Task: estimate the HSE06 on r2SCAN geometries result for an In atom (bonded to 6 O; 3.75 Å from the defect) at an O vacancy (charge 0; the missing O was bonded to 2 In and 1 Ga; nearest metals In at 1.7 Å, In at 2.1 Å, Ga at 2.4 Å, Ga at 3.1 Å and Ga at 3.4 Å) in a-InGaZnO4 (cooling rate 270 K/ps) (remark: such values missed their lab check, which had only other elements; a learned potential made the glass; the structure isn't a minimum in HSE06).
Answer: quadrupole coupling C_Q of ¹¹⁵In 118 MHz